{"compound": "HfO2 on InGaZnO4 (both amorphous)", "system": "added O atom (bonded to 1 O at 1.46 Å, 1 Hf at 2.10 Å and 1 Zn at 2.18 Å; 0.5 Å into the amorphous HfO2 from the interface) at interstitial O (charge 0; 0.5 Å into the amorphous HfO2 from the interface) in a stack", "method": "HSE", "remark": "one small model of the interface", "intrinsic-atomic-orbital (IAO) charge of O (ground state) [e]": -0.54}
{"compound": "monoclinic HfO2", "space_group": "P21/c, #14", "system": "substitutional Hg impurity at the Hf site, charge -3, spin 1/2, about C1 symmetry, nucleus: Hf with 7 O at 2.06 to 2.21 Å, 3.89 Å from the atom with the most spin", "method": "PBEsol on HSE06 geometries", "remark": "this charge is never the stable one; the isotropic part lacks core polarization", "isotropic ¹⁷⁷Hf hyperfine coupling a [MHz]": 7.39, "axial ¹⁷⁷Hf hyperfine coupling b (A∥ = a + 2b) [MHz]": 0.78}
{"compound": "(0001) surface of GaN with an Cl : top-Ga ratio of 3 : 4", "system": "reaction Ga(NMe2)* + Cl* + HNMe2(g) → Ga(NMe2)2* + HCl(g) at a top Ga atom (originally bonded to 3 N and 2 Cl), simulation cell with a 1.05 nm² cross-section parallel to the surface", "method": "rev-vdW-DF2//r²SCAN+rVV10", "remark": "not checked against measurements; a state may be metastable; the polar slab has an unscreened field", "reaction energy of the ligand's uptake [eV]": 2.15}
{"compound": "gaseous SiH(OH)", "system": "name: hydrido(hydroxo)silicon", "method": "binary-encounter-Bethe (BEB) theory on G0W0 levels//ωB97X-D3(BJ)", "remark": "not checked against measurements", "total electron-impact ionization cross section at 10 eV [Å²]": 0.183, "total electron-impact ionization cross section at 12 eV [Å²]": 0.621, "total electron-impact ionization cross section at 15 eV [Å²]": 1.33, "total electron-impact ionization cross section at 20 eV [Å²]": 2.69, "total electron-impact ionization cross section at 30 eV [Å²]": 4.46, "total electron-impact ionization cross section at 50 eV [Å²]": 5.73}
{"compound": "Mo(110) (clean surface)", "system": "surface Mo atom (bonded to 10 Mo, and to O of the adsorbate; level with the adsorbate-free surface's top heavy atom; one of 2 alike) beside reacted SO2 (split into 2 × O (on Mo) and S (on Mo)), at a coverage of 0.89/nm²", "method": "r²SCAN on r²SCAN+rVV10 geometries", "remark": "other products may be lower", "Bader charge of Mo (ground state) [e]": 0.33, "Bader charge of Mo (with the core hole, counting its charge) [e]": -0.11, "range of the initial-state Mo 3d5/2 shifts over the like atoms (highest less lowest) [eV]": 0.20}
{"compound": "β-phase Si3N4(0001) at coverages of 6.0 NH2 nm⁻² and 6.0 NH nm⁻²", "system": "reaction N-SiF3* + NH3 → N-SiF2(NH2)* + HF (co-reactant's ligand exchange; following N-H* + SiF4 → N-SiF3* + HF; the grafted Si is bonded to one NH of the surface), calculated in a cell of 1.50 square nanometers", "method": "transition-state theory on HSE06-D3(BJ)//r²SCAN+rVV10 with a ωB97M-V cluster correction", "remark": "r2SCAN+rVV10 missed its lab check on barriers; the products lie above the transition state", "log10 of the rate constant of crossing the barrier in s⁻¹ (from the adsorbed state, 300 °C)": 6.1, "log10 of the rate constant of crossing the barrier in s⁻¹ (from the adsorbed state, 400 °C)": 7.1}
{"compound": "Si DB backed by three N atoms near the interface of Si3N4 with the polar faces of Al0.25Ga0.75N", "system": "1.0 Å into the amorphous Si3N4 from interface 2, the N face, (000-1), of Al0.25Ga0.75N against Si3N4, total charge 0, reaction: Si• + HCl → Si-Cl + H", "method": "r²SCAN", "remark": "one path at one site in one model; not checked against measurements", "reaction energy from separated reactants to separated products [eV]": 0.76}
{"compound": "breaking of the Si-N bond in a cluster model of SiCN, SiF3-NHCH3, on reaction with HF2⁻ in the aqueous phase", "system": "microsolvated by 3 extra waters, 1 mol/L etchant, associative route", "method": "r²SCAN-D4/SMD//B3LYP-D4", "remark": "this method missed its lab check; no saddle was found, so a constrained structure stands in for it; in ωB97M-V/SMD it lies below a neighboring minimum, so is no barrier from that side", "Gibbs energy of the first transition state relative to the separated reactants (Si-F forms, 25 °C) [kJ/mol]": 21.5}
{"compound": "an extra Mo atom in densified amorphous SiO2", "system": "charge 0, mean over cells", "method": "r²SCAN", "remark": "not checked against measurements; the glass is a bond-switching model", "barrier to migrate 10 Å from its lowest site [eV]": 2.43}
{"compound": "an O vacancy near the interface of SiO2 on Si0.75Ge0.25(110) strained to Si", "system": "2.4 Å into the amorphous SiO2 from interface 1, at a site bonded to 2 Si", "method": "HSE", "remark": "one site in one model", "net spin moment (charge state +1) [μB]": 1, "shortest distance across the vacancy, Si-Si (charge state +1) [Å]": 3.94, "largest Hirshfeld spin of one atom, on Si (charge state +1) [μB]": 0.68}
{"compound": "alpha-quartz SiO2", "space_group": "P3221, #154", "system": "interstitial Na complexed with a substitutional Ge impurity at the Si site, charge 0, spin 1/2, about C1 symmetry, nucleus: Si with 4 O at 1.60 to 1.63 Å, 3.06 Å from the atom with the most spin", "method": "DD-PBE0 on HSE06 geometries", "remark": "this charge is never the stable one", "net spin on the atom (in its Voronoi cell) [electrons]": 0.000}
{"compound": "SiF3CH3* ⟶ SiF2CH3* + F* on the Si-terminated ZrSi2(021) surface (c < a < b)", "method": "optB88-vdW//rev-vdW-DF2", "remark": "not checked against measurements", "reaction energy (each species adsorbed separately) [eV]": -0.64}
{"compound": "SiC", "space_group": "P63mc, #186", "system": "lithium interstitial at the 90-degree Si-core basal-plane Shockley partial, 4H polytype, Burgers vector 1/3⟨1-100⟩, line along ⟨11-20⟩, glide plane (0001), core structure: glide set, with the single-period reconstruction, one defect per 12.3 Å of line", "method": "HSE06 on r²SCAN geometries", "remark": "not checked against measurements", "most stable charge state (at the core, Fermi level at mid-gap) [e]": 1, "most stable charge state (in the bulk, Fermi level at mid-gap) [e]": 1, "transition level above the bulk valence band (+1/0, at the core) [eV]": 2.46}
{"compound": "Ti", "space_group": "P63/mmc, #194", "system": "free-standing (10-10) slab, 0.76 nm thick,, 6 atomic planes, top and bottom Ti-terminated and truncated 0.85 Å above the next plane, [1-210] transport at 300 K", "method": "RPBE on rescaled r²SCAN geometries", "remark": "not checked against measurements; a lower magnetic state may have been missed; the relaxation wasn't fully converged; functionals differ widely on its moments", "ballistic conductance per width [G₀/nm]": 8.49, "ballistic conductance per cross-sectional area [×10¹⁵ S/m²]": 0.853, "ratio to the bulk's ballistic conductance per area": 1.38, "ratio to the bulk's conductivity (at the same constant relaxation time)": 1.12, "share of the ballistic conductance in the majority spin channel [%]": 64}
{"compound": "reaction Hf(CH3O)(MeCp)2(CH3)* → Hf(cyclo[C(CH2)CHCHCHCH])(CH3O)(MeCp)(CH3)* + H* on Si-terminated HfSi(210) (axes b < c < a)", "method": "r²SCAN+rVV10//rev-vdW-DF2", "remark": "this method puts whole depositions too far uphill; an adsorbate's ring lies on the surface, and has nearly left its metal", "reaction energy (each species adsorbed separately) [eV]": 0.10}
{"compound": "Si46N32C26H28 model of a-SiCN:H at 21 at% H", "system": "reaction Si-N + HCl → Si-Cl + H-N of one molecule with one Si-N bond, at one 1.79 Å Si–N bond selected for a low-energy product, attacked Si coordinated by 1 H and 3 N, leaving N by 3 Si at 89° and 120° to that bond", "method": "r²SCAN+rVV10", "remark": "the glass is a bond-switching model; this glass's gap and easiest reactions may be those of defects", "zero-point correction to the energy of the molecule beside the bond before it reacts (relative to the free gas and the empty glass) [eV]": 0.05, "zero-point correction to the reaction energy (from the free gas and the empty glass) [eV]": 0.16}